DFT results

* CuMg2GaSe4 (I-42m), Al on Mg's site: r2SCAN with HSE06 band edges (remark: further charges may be stable) unpaired electrons (charge +1) 0.00, unpaired electrons (charge 0) 1